Computed values

With SCAN, we obtain for ZnSiN2 (P3m1) a CBM effective mass of 0.23 m₀. Calculations on hexagonal Pb<sub>3</sub>FeN<sub>3</sub> (P6<sub>3</sub>/m) with DFT (PBEsol) yield a cell volume per atom of 18.3 Å3/atom. With DFT (PBE), we obtain for a freestanding sheet of GaAsSe<sub>2</sub>Te (remark: doubtful) an IP of 5.45 eV. Calculations on ScAlN2 (P4/mmm) with GW (G0W0@PBE) yield a calculated smallest valence-to-conduction band gap at the same k-point of 1.851 eV. Calculations on orthorhombic MnFe<sub>2</sub>Co<sub>2</sub> (Imm2) (-3% strain applied along the [100] axis) with DFT (PBEsol) (remark: doubtful) yield a magnetic moment of 0.28 μ_B/atom. Calculations on Ge2Si3 (Cm) with PBE0@PBE yield a calculated smallest valence-to-conduction band gap at the same k-point of 2.037 eV. Calculations on trigonal PdAu<sub>3</sub>Cu (P3m1) with DFT (PBE) yield a heat of formation of 0.17 eV/atom. With DFT (PBE), we obtain for cubic AuCuZn<sub>2</sub> (Fm-3m) (in the AuAgZn<sub>2</sub> lattice) an average nearest-neighbor distance of 2.755 Å and a mean distance d<sub>avg</sub> of the 8 nearest atoms from the Cu site of 2.755 Å. With LDA (VWN), we obtain for L12 Pt<sub>3</sub>Sn (at 2 GPa) a density of states within about 0.2 eV of the Fermi energy of 0.296 states/eV per atom and a Fermi-surface average of v<sub>F</sub> of 3.120 10⁵ m/s. In the lab, InS (Pnnm) shows a density of 5.18 g/cm³. With r2SCAN+D3(BJ), we obtain for InS (P63/mmc) a theoretical density of 4.604 g/cm3, an average nearest-neighbor distance of 2.520 Å, a cell length a of 3.872 Å, a c lattice constant of 16.32 Å and a d<sub>min</sub>(In–any atom) of 2.520 Å. With DFT (PBEsol), we obtain for In2GaAlN4 (P3m1) a directional harmonic mean hole mass ⟨1/m<sub>h</sub>*⟩⁻¹ of 0.272 m₀. With HSE06@PBE, we obtain for rhombohedral Ag<sub>2</sub>TaNbO<sub>6</sub> (R-3) a calculated smallest valence-to-conduction band gap at the same k-point of 3.516 eV. Calculations on orthorhombic TbWFe<sub>11</sub> (Imm2) with DFT (PBE) yield a heat of formation of -0.02 eV/atom. With mBJ, we obtain for monoclinic ScInN<sub>2</sub> (C2/m) (remark: doubtful) a directional harmonic mean hole mass ⟨1/m<sub>h</sub>*⟩⁻¹ of 0.641 m₀. Calculations on Nb2Si (Fm-3m) with DFT (LDA) yield a cell volume per atom of 17.6 Å3/atom. With PET-OMat-S (machine-learned potential), we obtain for Pd5NiTe6 (P-3m1) (-0.75% uniaxial strain along [0001]) a cell volume per atom of 21.4 Å3/atom.